Within B1WC, Ti$_{2}$FePtSb$_{2}$ (I$\bar{4}$2d) (remark: doubtful: the step to a band edge, which was taken from another method's bands, may not hold here) is found to have a calculated E$_{gap}$ of 1.72 eV.
Within hybrid DFT (HSE06), CaCu2Si (R-3m) is found to have a calculated E$_{gap}$ of 0.00 eV.
PtGaSi (P4/nmm) was studied in MVS, where its calculated E$_{gap}$ equals 0.00 eV.
The (100) face of Ag$_{2}$CuSn (Pmmn) (slab thickness = 6.9 Å) was studied in DFT (PBEsol), where its calculated E$_{gap}$ equals 0.00 eV.